Calculations on the reaction AlCH3(g) + H* → AlH(CH3)* (insertion in a surface bond) at a surface N atom on InN(000-1):H (θ_H = 0.75 ML, cell area 1.30 nm²) with RPBE//r²SCAN+rVV10 (remark: not checked against measurements) yield an adsorption energy before reaction (negative if bound) of -2.19 eV and a reaction energy (from the separated reactants to the product) of -1.99 eV. Calculations on the gas-phase ligand exchange Rh(C2H4)2(acac) + SiH3N(CH3)2 → Rh(N(CH3)2)(C2H4)2 + SiH3OC(CH3)(CHC(CH3)(O)) (acac: acetylacetonate) with ωB97X-D3(BJ) yield a reaction entropy at 298 K and 1 bar of 19.1 J/(mol K) and a zero-point contribution to the reaction enthalpy of -3.7 kJ/mol. Calculations on a Zn atom (with a share of the trapped electrons; neighbours O at 1.92, 2.02 and 2.26 Å; nearest metal Ga at 2.38 Å; 4.93 Å from the defect) at an O vacancy holding one H (charge -1; as H on metal; the missing O was bonded to 1 Ga and 2 Zn; nearest metals Zn at 1.3 Å, Zn at 2.0 Å, Ga at 2.7 Å, Ga at 3.2 Å and Ga at 3.4 Å) in Ga-Zn-O in the amorphous phase (Ga:Zn at. ratio 1:2) with r²SCAN (remark: not checked against measurements; a learned potential made the glass; metals trap two of the electrons, and in HSE06 such forms are almost never as stable as charge +1; without the cell's charged background, about 0.2 eV higher per unit of positive charge; with the core hole its sign may differ) yield an initial-state Zn 1s binding-energy shift (relative to its element's mean in the defect-free film) of 0.41 eV and an initial-state Zn 1s binding-energy shift (relative to the same atom without the defect) of 0.47 eV. Calculations on an O atom (bonded to 4 Zn at 1.97 to 1.98 Å) in In-Zn-O in the amorphous phase (In:Zn at. ratio 1:2) (pristine, quenched model 5) with r²SCAN (remark: such values missed their lab check; a learned potential made the glass) yield a quadrupole coupling C_Q of ¹⁷O of 1.52 MHz and a field-gradient asymmetry η of 0.14.